Simulation summary

formula & space group & system & functional & remark & only stable charge state [e] \\
\hline
2H-molybdenum(IV) selenide & - & $\mathrm{Pt_{i}}$ defect & r²SCAN+rVV10 with HSE06 band edges & a lower state may be missing; a further charge may be stable & 0.00 \\
rhombohedral dibismuth tritelluride & R-3m & $\mathrm{Rh_{Bi}}$ defect & r²SCAN+rVV10 with HSE06 band edges & this method missed its lab check & 0.00 \\
zinc-blende indium monophosphide & - & $\mathrm{Ce_{In}}$ defect & DD-RSH-CAM & not checked against measurements & 0.00 \\
MgZn7Se8 & F-43m & Be on Mg's site, an ordered alloy & r²SCAN with HSE06 band edges & - & 0.00 \\
cubic ordered AlSb$_{0.125}$As$_{0.875}$ & F-43m & $\mathrm{N_{As}}$ defect, ordered alloy, 24g, Al×4 at 2.47 Å on average & DD-RSH-CAM & - & 0.00 \\
cubic ordered Ga$_{0.875}$Al$_{0.125}$As & F-43m & $\mathrm{Y_{Al}}$ defect, alloy with ordered site occupancies & DFT-HSE06 & - & 0.00 \\
orthorhombic diantimony triselenide & Pnma & $\mathrm{O_{Se}}$ defect, 4c Wyckoff site, 3 Sb neighbors, mean distance 2.76 Å & r²SCAN+rVV10 with HSE06 band edges & a lower state may be missing & 0.00 \\
tetragonal ordered AlSb$_{0.5}$As$_{0.5}$ & P-4m2 & $\mathrm{Er_{Al}}$ defect, alloy with ordered site occupancies & DD-RSH-CAM & - & 0.00 \\
cubic ordered Ga$_{0.75}$Al$_{0.25}$P & P-43m & $\mathrm{Pd_{i}}$ defect, alloy with ordered site occupancies & DD-RSH-CAM & a lower state may be missing; a further charge may be stable; this method missed its lab check & 0.00 \\
rhombohedral Sb2Te3 & R-3m & Sc on Sb's site & r²SCAN+rVV10 with HSE06 band edges & this method missed its lab check & 0.00 \\
cubic ordered In$_{0.25}$Al$_{0.75}$P & P-43m & $\mathrm{B_{In}}$ defect, alloy with ordered site occupancies & r²SCAN with HSE06 band edges & - & 0.00 \\
cubic ordered Mg$_{0.75}$Cd$_{0.25}$Te & P-43m & $\mathrm{Co_{Cd}}$ defect, alloy with ordered site occupancies & DD-RSH-CAM & this method missed its lab check & 0.00 \\